When N on O's site in HfZrO4 in Pc (on the O site with 2 Hf + 2 Zr neighbours at a mean 2.19 Å, net spin 1 μB at charge +4 and 0 μB at charge +3) is calculated with r2SCAN meta-GGA (remark: it has rearranged away from the named sites; one charge is never the lowest (negative U); the host also self-traps holes; such energies were too low in their lab check), the vertical photoionization energy (hole release from charge +4) is 1.69 eV.
We ran HISS on sulfur substituting for oxygen next to the oxygen vacancy in baddeleyite-type HfO₂ (3-fold Hf-coordinated O site (mean distance 2.08 Å) and 3-fold Hf-coordinated O site (mean distance 2.08 Å), total magnetic moment 1 μB for q = -1 and 0 μB for q = -2) (remark: it has rearranged away from the named sites; one charge is never the lowest (negative U); such values missed their lab check) and found that its vertical photoionization energy (electron release from charge -2) is 1.25 eV.
We ran r2SCAN meta-GGA on platinum substituting for titanium in rutile TiO₂ in No. 136 (spin state with total moment 1 μB for defect charge +1 and 0 μB for defect charge 0) (remark: depends on the cell's size; the host also self-traps holes; such energies were too low in their lab check) and found that its vertical photoionization energy (hole release from charge +1) is 0.81 eV.
When C on Al's site in wurtzite AlN in P63mc (net spin 0 μB at charge +1 and 1 μB at charge 0) is calculated with HISS (remark: such values missed their lab check), the vertical photoionization energy (electron release from charge 0) is 3.79 eV and the vertical emission energy if radiative (hole capture at charge 0) is 2.83 eV.